rhombohedral Ti₇Co₆ (R3̄m); DFT (PBEsol); unit-cell edge length a: 4.865 angstrom; c-axis length: 24.56 angstrom; density ρ: 6.815 g cm⁻³; nearest-neighbor distance averaged over all atoms: 2.463 angstrom; mean interatomic distance between cobalt and its 12 nearest neighbouring atoms: 2.579 angstrom
tetragonal MgIr₂In (P4/mmm), Mg_{Ir}⁰, 32-atom supercell; DFT (r2SCAN); avg. 1NN radial relaxation around the defect (+ outward, − inward): 0.072 angstrom; largest displacement of a host atom: 0.092 angstrom